crystal	symmetry	case	observed	theory	remark	result
Pt2Au3	R-3m, no. 166	-	-	r²SCAN	-	a-axis length 2.843 Å; c 35.48 Å; ρ_calc 19.68 g cm⁻³; mean NN distance 2.843 Å; minimum first-shell coordination distance d_min of Au 2.843 Å; longest Au bond length in the first coordination shell 2.927 Å
anticotunnite lithia	-	-0.75% [001] uniaxial strain	unstrained Li2O (fluorite, Fm-3m): density = 2.01 g/cm³ (X-ray)	HSE	-	a-axis length 5.053 Å; b 3.089 Å; c 5.771 Å; ρ_calc 2.203 g cm⁻³; mean NN distance 1.933 Å; minimum first-shell coordination distance d_min of O 1.933 Å
Mn3Co4Ga	I41/amd	-	-	r²SCAN	-	volume per atom 11 Å³ per atom
Cu2InSn	Pmmn	started as Pmmn	-	MS1	doubtful: it includes the strain energy of another functional's geometry	heat of formation 0.0 eV atom⁻¹
Pu3Sn	P4mm, no. 99	biaxially strained by +1.5% in the (100) plane, cell otherwise fixed	-	r²SCAN	-	N(E) within ~0.4 eV of E_F 1.837 states/eV per atom; E_strain 2.955 meV per atom; mean in-plane normal stress in the tension-positive convention 1.478 GPa
Ta2MoCo6Al3	P4/mmm, no. 123	-	-	PBEsol+DMFT	-	computed electronic band gap 0.0 eV
Ti3Nb3Pd2	R32	-	-	MS0	-	heat of formation -0.4 eV atom⁻¹
Ge2ZrF8	C2/m, no. 12	uniaxial ε_[010] = +1%, ε_⊥ = 0	-	HSE	-	computed direct gap E_g,dir 5.726 eV